According to ωB97M-V/SMD//B3LYP-D4, the first transition state in the aqueous cleavage of the Si-H bond of Si-H on the dimer of a nine-atom cage cut from Si(100) and capped with H (a cluster model of silicon) by OH⁻ (3 further explicit waters, etchant at 1 mol/L, associative path; at this point: Si-O forms) has a Wiberg bond index of the Si–H bond to the leaving group of 0.93, an IAO atomic charge at the Si centre of 0.21 e, a q_IAO(leaving H) of -0.10 e and a Si-O WBO (bond being formed) of 0.14. At the r2SCAN level, Na on Al's site in MgAl2O4 spinel (Fd-3m) shows a no. of unpaired electrons for defect charge -1 of 1 and a no. of unpaired electrons for defect charge -2 of 0.0. According to DD-r2SCAN, Hg incorporated on the Al sublattice (HgAl) in α-aluminium oxide (energetically preferred configuration in each charge state) (remark: not checked against measurements) has an Ω_rel at q = 0 of 12.4 Å3. According to RPBE//rev-vdW-DF2, the surface reaction SiCl2OCH(CH3)2_ads → CH3CH(CH3)O_ads + SiCl2_ads on C54 TiSi2(111), Si termination has an Ea from the adsorbed reactant of 0.55 eV. At the scalar-relativistic Hartree-Fock level, the manganese–xenon neutral-atom pair in isolation (collision treated classically, repulsive wall only, lowest state found, as a function of relative translational energy) (remark: not checked against measurements) shows a momentum transfer cross-section σmt at a collision energy of 100 eV of 4.88 Å², a momentum transfer cross-section σmt at a collision energy of 300 eV of 2.93 Å², a momentum transfer cross-section σmt at a collision energy of 1000 eV of 1.52 Å² and a momentum transfer cross-section σmt at a collision energy of 3000 eV of 0.793 Å². At the ωB97M-V//ωB97X-D3(BJ) level, gaseous Ru(PH3)⁺ (quartet, cation of: (phosphine)ruthenium) (remark: the doublet is spin-contaminated, so the true gap may differ much) shows a ΔE_elec (doublet − quartet) of 0.51 eV. According to scalar-relativistic CCSD(T), the gallium–rhodium neutral-atom pair in isolation (collision treated classically, repulsive wall only, lowest state found, as a function of relative translational energy) (remark: not checked against measurements) has a momentum transfer cross-section σmt at a collision energy of 100 eV of 4.25 Å² and a momentum transfer cross-section σmt at a collision energy of 300 eV of 2.70 Å². According to r2SCAN, an O atom (neighbours Ga at 1.89 Å (which has 5 O), Ga at 1.96 Å (4 O), Ga at 2.02 Å (4 O), In at 2.58 Å (5 O); H at 2.29 Å; 1.7 Å from the defect) at an O vacancy holding one H (charge 0; as H on metal; the missing O was bonded to 3 Ga; nearest metals Ga at 1.7 Å, Ga at 1.8 Å, Ga at 2.2 Å, Ga at 3.4 Å and Ga at 3.5 Å) in amorphous In-Ga oxide (In:Ga = 1:5) (remark: a learned potential made the glass; it may ionize in a larger cell; this form is never the stable one in HSE06) has a l = 0 component of the spin population in the atom's PAW augmentation sphere of 0.014 electrons and a p-orbital spin population in the atom's PAW sphere of 0.081 electrons.